When the gas-phase reaction Si(OCH3)3(CH2CH2CH3) + SiH(NH2)3 → SiH(OCH3)2(CH2CH2CH3) + Si(NH2)3(OCH3) (second reactant: a molecular model of a hydride on nitride; surface modeled: silicon nitride) is calculated with ωB97X-D3(BJ), the bond length r(Si–O) (reactant 1, reacting bond) is 1.64 Å, the MBO(Si–O) for the reacting bond in the first reactant is 1.21, the Hirshfeld partial charge on the Si atom of the first reactant is 0.51 e, the length of the reacting Si–H bond in the second reactant is 1.49 Å, the Si-H Mayer BO (reacting bond, reactant 2) is 0.95 and the net atomic charge of Si in the second reactant from Hirshfeld analysis is 0.42 e.
We ran r2SCAN with spin–orbit coupling + Boltzmann transport with a constant mean free path on NiCaGeH [P4/nmm] (r2SCAN-optimized geometry) (remark: the same calculation in r2SCAN missed its lab check; so anisotropic that a polycrystal's value can lie far from the mean) and found that its low-field Hall coefficient R0 for H ∥ a at T = 295 K is 4.94 ×10⁻¹⁰ m³/C, its weak-field ordinary Hall constant at 295 K for a c-axis field (positive if hole-like) is -0.827 ×10⁻¹⁰ m³/C and its directional mean of the ordinary Hall coefficient for ωcτ ≪ 1 at 295 K (RH < 0 for electrons) is 3.02 ×10⁻¹⁰ m³/C.
We ran LAK on r2SCAN geometries on an In atom (bonded to 6 O at 2.10 to 2.27 Å) in amorphous InGaZnO4 (cooled at 270 K/ps) (defect-free, quenched sample 2) (remark: such values missed their lab check, which had only other elements; a learned potential made the glass) and found that its nuclear quadrupole interaction constant C_Q(¹¹⁵In) is -190 MHz.
When the breakup of surface-bound CH₃CH₂CH₂CH into an adsorbed CH₃CH₂CH₂C fragment and one hydrogen adatom on the scandium/silicon-terminated (010) face of ScSi (c the shortest axis, b the longest) is calculated with rev-vdW-DF2, the d(C–H) at the transition state for the bond being cleaved is 1.61 Å, the absolute value of the transition-state imaginary frequency, frozen slab is 1020 cm-1, the net charge on the adsorbate at the saddle point (Bader partitioning) is -1.91 e and the zero-point vibrational energy correction to the forward reaction barrier is -0.13 eV.
We ran DFT-r2SCAN on an O atom (bonded to 3 In and 1 Zn at 1.95 to 2.23 Å) in amorphous In-Ga-Zn oxide (In:Ga:Zn = 3:1:2) (defect-free, quenched sample 5) (remark: such values missed their lab check; a learned potential made the glass) and found that its nuclear quadrupole coupling constant C_Q of ¹⁷O is -0.73 MHz and its EFG asymmetry parameter η is 0.70.
We ran r2SCAN+rVV10 on Hf₀.₅Zr₀.₅O₂ (polar orthorhombic Pca2₁) doped with Ba on 3.12% of the cation sublattice and charge-balanced by vacancies on 1.56% of O sites ((111) film with εxx = εyy = +2% in the film plane, one quasirandom Zr₁₆Hf₁₅BaO₆₃ supercell, monodomain, index 1 for the long axis, index 3 for the polarization direction relative to fluorite) (remark: not checked against measurements) and found that its e33 piezoelectric coefficient is -1.46 C/m2, its e31 piezoelectric coefficient is -2.42 C/m2, its e32 piezoelectric coefficient is -1.94 C/m2, its e15 piezoelectric coefficient is -0.45 C/m2 and its e24 piezoelectric coefficient is 0.57 C/m2.
When La_Si in an amorphous-SiO₂ stack between W(110) electrodes carrying 1.8×10¹⁴ additional O per cm² (interface 1, a-SiO₂ side, 9.5 Å from the electrode's surface plane, site bonded to 4 O, 8.8×10¹³ /cm²) is calculated with LAK (remark: one site in one model; a lone defect's would differ; not checked against measurements), the formation energy at the electrode's Fermi level (against double hcp La and Si) is 0.01 eV.
We ran DFT-HSE06 on Ge on N's site in wurtzite AlN [P63mc] (charge +1, spin 1, about Cs symmetry, nucleus: N with 4 Al at 1.86 to 1.90 Å, 3.05 Å from the atom with the most spin, mean of 2 alike) and found that its ¹⁴N Fermi contact hyperfine constant is 8.33 MHz, its nitrogen-14 anisotropic hyperfine parameter (A∥ − a)/2 is 2.23 MHz, its quadrupolar coupling constant CQ for nitrogen-14 is 0.29 MHz, its EFG asymmetry parameter η is 0.54, its Voronoi spin population of the atom is 0.087 electrons and its spin-up minus spin-down s occupation in the atom's PAW sphere is 0.007 electrons.